Calculated properties

Task: estimate the a mean-field microkinetic model on optB88-vdW//rev-vdW-DF2 (worse than guessing on published processes) result for thermal ALD of Cu on Cu(111) from Cu(dmap)2, then H2 (doses: 10 Pa for 2 s then 100 Pa for 10 s, with 5 s purges, dmap: 1-dimethylamino-2-propoxide) (remark: this model missed its lab check; the precursor already loosens a ligand as it lands; the model has no sink for the precursor's carbon, so any that stays limits growth; unlimited, CVD-like growth from an endless supply of gas).
Answer: net Cu growth per cycle (100 °C) 88 atoms/nm², net Cu growth per cycle (200 °C) 8300 atoms/nm², net Cu growth per cycle (300 °C) 120000 atoms/nm² and net Cu growth per cycle (400 °C) 120000 atoms/nm²